DFT results

| compound | symmetry | system | method | remark | result |
|---|---|---|---|---|---|
| C16H12N8S2 | P-1 | - | rVV10 | doubtful | m$_h$* (harmonic average over directions) 3.088 m_0 |
| SiHBr$_3$ | P6$_3$ | - | r²SCAN+D3(BJ) | - | m$_h$* (harmonic average over directions) 2.509 m_0 |
| MgZrCoIn | F$\bar{4}$3m | - | r2SCAN | - | m$_h$* (harmonic average over directions) 1.036 m_0; shear modulus (VRH average) 51.72 GPa; E$_{Hill}$ 134.6 GPa; c$_{11}$ 157.5 GPa; c$_{12}$ 90.79 GPa |
| C$_6$H$_8$As$_2$ | P2$_1$/c | at a pressure of 4 GPa | r²SCAN+D3(BJ) | - | m$_h$* (harmonic average over directions) 0.346 m_0 |